r2SCAN meta-GGA predicts that V2Ru5AlB2 (P4/mbm) has a shortest Ru–B distance of 2.12 Å, a shortest Ru–Al distance of 2.51 Å and a shortest V–B distance of 2.54 Å.